{"formula": "Rb2Ag2HfTe4", "sg": "C2/m", "xc": "HSE06", "calculated bandgap [eV]": 0.48}
{"formula": "Mg5ZnSSe5", "sg": "R3", "xc": "GW (G₀W₀@r2SCAN)", "calculated bandgap [eV]": 4.25}